Calculated properties

crystal, space group, system, theory, mean electron mass [electron masses]
BaSrSn2F12, R-3m, -, DFT (r2SCAN), 0.61
C6H17SbN2O5, P-1, on the lattice of C6H17AsN2O5, PBEsol+D3(BJ), 1.24